Calculated properties

amorphous In-Zn oxide (In:Zn = 1:1), O atom (bonded to 3 In and 1 Zn; 3.65 Å from the defect) at an O vacancy (charge +2; the missing O was bonded to 4 In; nearest metals In at 2.1 Å, In at 2.3 Å, In at 2.6 Å, In at 2.7 Å and Zn at 3.0 Å) / DFT (r2SCAN) (remark: such values missed their lab check; a learned potential made the glass; includes a lasting rearrangement of the glass; the sign means little, as η is near 1) / ¹⁷O C_Q: -2.29 MHz / EFG asymmetry parameter η: 0.99